Calculated properties

Crystal  Symmetry  Case  Functional  Remark  Result
ZnO  -  Si_Zn-H_i associate, spin magnetic moments of 1 and 0 μB in charge states +2 and +1, respectively  HISS  one charge is never the lowest (negative U); the pair isn't bound at some charges; such barriers missed their lab check, and real ones can be far lower  classical electron capture barrier at charge +2 from the configuration coordinate diagram 0.03 eV; Marcus barrier for electron capture in charge state +2 0.01 eV; classical h⁺ capture barrier (CCD curve crossing, q_initial = +1) 0.00 eV; Marcus barrier for valence-band hole capture by the +1 charge state 0.00 eV
hexagonal InN (P63mc) with Se substituting for 6.25% of the N atoms (2.0×10²¹ cm⁻³)  -  neutral dopants in a periodic supercell, undoped r2SCAN lattice parameters  r2SCAN meta-GGA  not checked against measurements  mean normal strain (ε_xx + ε_yy + ε_zz)/3 on freeing the cell 1.515 %; stress-free strain along c 1.942 %; eigenstrain perpendicular to the c axis 1.302 %; doping-induced linear strain coefficient β (ε = βN) 7.56 Å³
α-Al2O3  -  Zr_Al-H_i associate, charge -1, spin 1/2, about C1 symmetry, nucleus: Al with 6 O at 1.83 to 1.98 Å, 3.66 Å from the atom with the most spin  HSE06 hybrid DFT  the isotropic part lacks core polarization  aluminum-27 A-tensor principal value closest to zero 9.16 MHz; aluminum-27 A-tensor principal value ranked second by magnitude 9.32 MHz; principal ²⁷Al hyperfine coupling of largest magnitude 11.1 MHz
gas-phase abstraction Sc(Me-amd)Cp2 + H → Sc(CH3NC(CH3)NCH2)Cp2 + H2  -  Me-amd: N,N'-dimethylacetamidinate  transition-state theory with Eckart tunneling on r2SCAN-D4//ωB97X-D3(BJ)  not checked against measurements  log10(k_∞/cm³ molecule⁻¹ s⁻¹) at 100 °C -9.0; log10(k_∞/cm³ molecule⁻¹ s⁻¹) at 200 °C -9.3; log10(k_∞/cm³ molecule⁻¹ s⁻¹) at 300 °C -9.5; log10(k_∞/cm³ molecule⁻¹ s⁻¹) at 400 °C -9.7
ligand redistribution BH(CH3)2(g) + SiH4(g) → BH2CH3(g) + SiH3CH3(g)  -  -  ωB97X-D3(BJ)  -  d(B–H) of the new bond in the first product 1.20 angstrom; Mayer bond order of the new B-H bond in the first product 0.98; Hirshfeld charge of B in the first product 0.18 e; length of the newly formed Si–C bond in the second product 1.87 angstrom; MBO of the newly formed Si–C bond in product 2 1.10; Hirshfeld partial charge q(Si) in the second product 0.31 e
amorphous In-Ga-Zn oxide (In:Ga:Zn = 1:2:1)  -  In atom (bonded to 4 O; to 5 O without the defect; 2.45 Å from the defect) at an O vacancy (charge 0; the missing O was bonded to 1 In, 1 Ga and 1 Zn; nearest metals Ga at 1.6 Å, Zn at 1.8 Å, In at 2.5 Å, Zn at 3.2 Å and Ga at 3.3 Å)  HSE06 on r2SCAN geometries  such values missed their lab check, which had only other elements; a learned potential made the glass  ¹¹⁵In nuclear quadrupole coupling constant (C_Q) -238 MHz
monoclinic HfO2  P21/c  Y on Hf's site next to interstitial F, charge -2, atom: O with 2 Hf at 2.00 to 2.08 Å, 1 Y at 2.25 Å, 1 F at 2.32 Å and 1 O at 2.42 Å, 2.2 Å from the defect  PBEsol ΔSCF on r2SCAN geometries  such values missed their lab check  oxygen 1s core-electron binding energy minus its value at the same site in the defect-free lattice -1.04 eV; ΔE_B(O 1s) relative to the perfect-crystal O site average -1.28 eV
dangling bond on an As atom bonded to two Ga and one As, near the interface of Al₂O₃ deposited on the As-terminated GaAs(001) surface  -  1.6 Å into the GaAs from interface 2, the lower As-terminated (001) face of GaAs against Al2O3, total charge +1, reaction: As-H + H on an anion → bare As + H2  HISS + transition-state theory with a kT/h prefactor  one path at one site in one model; the bonds that change differ from those named; an end point may not be fully relaxed; more than one step, with one saddle converged; not checked against measurements  log10 of the ZPE-corrected forward rate constant in s⁻¹ at 125 °C 2.2; log10 of the ZPE-corrected forward rate constant in s⁻¹ at 400 °C 6.8
magnesium at the coincidence-lattice interface of iridium (111) with the (0001) face of β-phase Si3N4  -  solute replacing the most compressed Ir atom, one per 1.60 nm², 25:3 surface-cell coincidence, 30° rotation, strain on Si3N4 3.2% and 3.2%  r2SCAN meta-GGA  not checked against measurements; an idealized interface, with no sites tried inside the Si3N4  impurity segregation energy with respect to the substitutional position in bulk Ir (negative = attractive) 0.46 eV
the reaction SiH4* → SiH3* + H* on Ni-terminated δ-Ni2Si(100) (axes b < a < c) precovered with 5.7 CO per nm²  -  1.05 nm² cell  RPBE//rev-vdW-DF2  the layer rearranges into a higher form than its reference, and a lower one may exist; it may split as it lands; no saddle was found on the path; the top lies below the separated reactants or products  activation energy along the proposed path, from the adsorbed reactant 0.07 eV
bare GaAs(110)  -  O atom (bonded to Ru, and to As and Ga of the surface) of intact adsorbed RuO4, coverage 0.74 per nm²  r2SCAN+rVV10  partly dissociated, with a bond stretched by over 18%; a bond of the surface opens  oxygen–ruthenium bond length 2.01 angstrom; distance from adsorbate O to the bonded surface As atom 1.87 angstrom; distance from adsorbate O to the bonded surface Ga atom 1.96 angstrom; z − z(top heavy atom of the adsorbate-free surface) 0.6 angstrom
monoclinic ZrO2  P21/c  F on O's site next to N on O's site, charge +1, spin 1/2, on the O site with 3 Zr at a mean 2.09 Å and the O site with 3 Zr at a mean 2.09 Å, about C1 symmetry, nucleus: Zr with 6 O at 2.06 to 2.30 Å and 1 N at 2.15 Å, 2.15 Å from the atom with the most spin  HSE06 hybrid DFT  this charge is never the stable one; the isotropic part is numerically unsure by about 3 MHz; the isotropic part lacks core polarization  zirconium-91 principal hyperfine coupling (smallest in magnitude) 10.6 MHz; intermediate-magnitude principal value of the ⁹¹Zr hyperfine tensor 15.6 MHz; largest-magnitude principal value of the ⁹¹Zr hyperfine tensor 16.4 MHz
Mo(110)-(2×1)-O with O in threefold hollows at half-monolayer coverage  -  band of the rock of CH3 bonded to N (mixed with the antisymmetric N-C stretch of CH3 bonded to N; the 4th highest in wavenumber of 4 such; one mode per cell) at the reacting site after the step SiMe3(NMe2) → SiMe3* + NMe2*, computational cell 1.1 nm² in area  rev-vdW-DF2  such values missed their lab check in r2SCAN+rVV10; the product may have lower forms  harmonic vibrational frequency 1000 1/cm
atomic N overlayer on the Al-Ru co-terminated (110) face of RuAl  -  slab area 1.01 × 10⁻¹⁴ cm² per cell  optB88-vdW//rev-vdW-DF2  not checked against measurements; lies above a mixture of thinner and denser layers in rev-vdW-DF2  mean energy of formation per adsorbate from N2(g) at 8.9 per nm² -0.30 eV; mean energy of formation per adsorbate from N2(g) at 9.9 per nm² -0.12 eV
Pt(cyclo[CCHCHCHCH]) adsorbed on Pt(111)  -  -  r2SCAN+rVV10//rev-vdW-DF2  the same calculation in rev-vdW-DF2 missed its lab check; an adsorbate's ring lies on the surface, and has nearly left its metal  reaction energy of formation from solid platinum, gaseous CH4 and gaseous H2 6.12 eV
short-circuited Rh(111)/Hf0.5Zr0.5O2(111)/Rh(111) capacitor with the film in the ferroelectric Pca2_1 phase  -  6 cation planes thick, ordered alloy, fcc Rh strained to fit the film, abrupt single-domain model, polarization counted from cubic fluorite, with 1/2 O added and 1/2 H added for each outermost cation at its top interface, polarized away from the top interface  r2SCAN+rVV10  not checked against measurements; includes any change in the interface's reconstruction  interface hydroxylation energy vs. O2 and H2 at 0 K, without corrections -2.46 eV per OH added
wurtzite AlN  P63mc  Li on Al's site next to Li on Al's site, in its lowest form at each charge  DD-r2SCAN  the pair may not be bound; not checked against measurements  Ω_rel for q = -3 with E_F at the valence-band maximum 8.2 Å³; V_rel (q = -3, E_F = CBM) -12.9 Å³; strain derivative of the defect formation energy, dE_f/dε, for biaxial tension in the (001) plane, q = -3, E_F at the VBM -557 meV/%; strain derivative of the defect formation energy for uniaxial stress along [100] (tensile strain positive), charge state -3, E_F at the VBM, minimum over defect orientations -201 meV/%; max. dE_f/dε over orientations (uniaxial stress ∥ [100], tensile ε > 0, q = -3, E_F = E_VBM) -197 meV/%
H at an interstitial site in amorphous In-Ga-Zn oxide (In:Ga:Zn = 1:1:2 at. ratio)  -  162-atom supercell, sample 7, E_F at the CBM, referenced to ½H2  HISS  a learned potential made the glass; not checked against measurements  formation energy at the most stable site in charge state +1 -0.62 eV
C_Si at the Σ5 (210)[001] STGB in diamond-cubic Si  -  substituting on the most open Si site, charge 0, one solute atom per 0.99 nm²  r2SCAN meta-GGA  not checked against measurements  impurity segregation energy with respect to the substitutional position in bulk Si (negative = attractive) 0.27 eV
(101)-oriented alpha-cristobalite SiO2 with a silanol number of 4.9 OH/nm2 (all single silanols)  -  reaction O-InMe(dmp)* + NH3 → O-In(NH2)(dmp)* + CH4 (co-reactant's ligand exchange; following O-H* + InMe2(dmp) → O-InMe(dmp)* + CH4; the grafted In is bonded to one O of the surface; dmp = 3-dimethylaminopropyl), simulation box cross-sectional area: 1.63 nm2  transition-state theory on r2SCAN+rVV10  this method missed its lab check on barriers; a higher saddle may lie on the way  base-10 logarithm of the forward reaction rate constant (s⁻¹) from the adsorbed complex at 300 °C 1.9; base-10 logarithm of the forward reaction rate constant (s⁻¹) from the adsorbed complex at 400 °C 3.4
missing nitrogen atom with 2 added fluorine atoms near the interface of Si3N4 with the polar faces of GaN  -  1.4 Å inside the a-Si3N4 layer, measured from interface 2 with the N-face (000-1) of GaN  HSE06 hybrid DFT  one site in one model  net spin magnetic moment in charge state +1 0.00 μ_B
non-crystalline In-Zn oxide of metal composition In:Zn = 1:1  -  O atom (neighbours Zn at 1.92 Å (which has 3 O), In at 2.21 Å (6 O), In at 2.22 Å (5 O), In at 2.48 Å (4 O); 2.47 Å from the defect) at an O vacancy holding one H (charge +1; as H on metal; the missing O was bonded to 1 In and 2 Zn; nearest metals Zn at 1.8 Å, In at 2.1 Å, Zn at 2.4 Å, Zn at 3.4 Å and Zn at 3.5 Å)  r2SCAN meta-GGA  such values missed their lab check; a learned potential made the glass; the structure isn't a minimum in HSE06  C_Q (e²qQ/h) of ¹⁷O -3.07 MHz; quadrupole asymmetry parameter η 0.32
substitutional nitrogen (N_O) with additional hydrogen near the a-HfO2/a-In3GaZn2O8 heterointerface  -  a-In3GaZn2O8 side of interface 1, d = 0.5 Å  HSE06 hybrid DFT  one site in one model; the passivant doesn't stay bonded at the defect; this method missed its lab check  14N isotropic hyperfine interaction at the main spin-bearing atom, charge state +1 26.9 MHz
wurtzite GaN with Ca on 12.5% of the cation sites and Sn on 12.5% of the cation sites  -  stress-free, one quasi-random Ga36Ca6Sn6N48 cell, uniform polarization reversal through the layered hexagonal structure  r2SCAN+rVV10  -  mean anion travel with respect to the cation sublattice 1.267 angstrom; effective charge per anion over the polarisation reversal path -3.00 e
bixbyite In2O3  Ia-3  Mg on In's site next to N on O's site, charge +1, C1 symmetry, local vibrational mode: the highest of 2, mainly a stretch of O-N  r2SCAN meta-GGA  -  kinetic energy distribution (KED) fraction for the N atom in the defect 0.56; modal KE fraction (O neighbour, 1.38 Å from defect N) 0.44; tilt of the defect N atom's oscillation direction away from ⟨110⟩ 8 deg
thermal ALD of CuAl2 on Al/Cu-terminated θ-CuAl2(101) from Cu(hfac)(vtms), then AlH(CH3)2  -  doses: 10 Pa for 2 s then 100 Pa for 10 s, with 5 s purges, hfac: hexafluoroacetylacetonate, vtms: vinyltrimethylsilane, SiC5H12  a mean-field microkinetic model on r2SCAN+rVV10//rev-vdW-DF2 (worse than guessing on published processes)  this model missed its lab check; the precursor already loosens a ligand as it lands; the model has no sink for the precursor's carbon, so any that stays limits growth; saturation is unsure, as dense layers rebuild the surface; the cycles deposit an excess of the co-reactant's metal, off the film's composition, with solid Al2O3 favoured; the co-reactant alone keeps depositing its own metal; not yet steady  net GPC (Al, 300 °C) 1e+06 atoms/nm²; net GPC (Cu, 300 °C) 0.49 atoms/nm²; net GPC (Al, 400 °C) 3.3e+06 atoms/nm²; net GPC (Cu, 400 °C) 0.15 atoms/nm²
C2H5SH adsorbed on the clean IrO2(110) surface  -  molecular adsorbate, areal density 0.83 nm⁻²  r2SCAN+rVV10  the thin slab distorts; at best metastable, as a reacted form is lower in r2SCAN+rVV10  distortion energy of the surface on adsorption 0.27 eV; molecular deformation energy on adsorption 0.33 eV; interaction energy of the strained adsorbate and surface in the distortion/interaction analysis -3.67 eV; nonlocal vdW term of the adsorption energy -0.48 eV
H2 dissociation (H2* → 2 H*) on Ir(111) with 2.9 preadsorbed PF3 per nm²  -  slab area 1.03 × 10⁻¹⁴ cm² per cell  optB88-vdW//rev-vdW-DF2  the same calculation in rev-vdW-DF2 missed its lab check on clean surfaces' barriers; a stray imaginary mode, so a lower structure may lie near; the saddle is mainly another motion than the bond's breaking  activation energy (E_a) relative to the adsorbed reactant state 0.16 eV; reverse activation energy relative to the separately adsorbed products 0.93 eV; transition-state energy referenced to the vapor-phase reactant 0.02 eV
wurtzite GaN  P63mc  Ca on Ga's site next to Si on Ga's site, charge +1, spin 1/2, about C1 symmetry, nucleus: Ga with 4 N at 1.92 to 1.98 Å, 1.98 Å from the atom with the most spin  DD-PBE0 on HSE06 geometries  the isotropic part lacks core polarization  isotropic hf interaction constant a of ⁶⁹Ga -79.6 MHz; anisotropic part (A∥ − a_iso)/2 of the ⁶⁹Ga hyperfine interaction -1.96 MHz
tetragonal TiAlN2  I4_1/amd  P bound to the Ti vacancy  r2SCAN meta-GGA  not checked against measurements; the small cell strains the interstitial, raising its energy; the lone vacancy reconstructs, with one Al atom moved from its own site to a site of Ti  log₁₀ c_v for 50% P trapping at 100 °C (c_v in vacancies per host atom) -47.5; log₁₀ c_v for 50% P trapping at 400 °C (c_v in vacancies per host atom) -26.5; log₁₀ c_v for 50% P trapping at 800 °C (c_v in vacancies per host atom) -16.8
the reaction Rh(C2H4)2(acac)* → Rh(CH3C(O)CHC(CH2)O)(C2H4)2* + H* on Rh(211) precovered with 1.7 acac per nm²  -  1.78 nm² cell, acac: acetylacetonate  harmonic transition-state theory on RPBE//rev-vdW-DF2  may be too fast, as any rise to the separated fragments isn't counted; the reactant is unbound in this method, so this means little  log10 of the forward rate coefficient in s⁻¹ at 200 °C 5.1; log10 of the forward rate coefficient in s⁻¹ at 300 °C 6.5; log10 of the forward rate coefficient in s⁻¹ at 400 °C 7.5
RuO2  P42/mnm  interstitial P, most stable site, P next to 3 O, host Ru displaced off the lattice sites  r2SCAN meta-GGA  run without spin, though r2SCAN would give the crystal moments  q_Bader(P) 2.88 e; QTAIM atomic basin volume of P 5.0 Å³